First-principles data

When ordered SrAu₂In₀.₅Ga₁.₅ [P4̄m2, tetragonal] is calculated with r2SCAN, the absolute value of eQV_zz/h at the indium nucleus is 127 MHz and the In NQR frequency ν_NQR (highest line) is 21.2 MHz.

When SrCaPd₅As₂ [P4/mmm, tetragonal] is calculated with r2SCAN (remark: metallic, and in good metals electrons carry most of the heat), the ratio of bulk modulus to shear modulus is 1.96, the longitudinal wave speed c_L is 3.43 km s⁻¹, the S-wave velocity V_S is 1.89 km s⁻¹, the average acoustic velocity is 2.11 km s⁻¹, the Debye temperature θ_D is 235 K and the κ_ph,min is 0.57 W/(m K).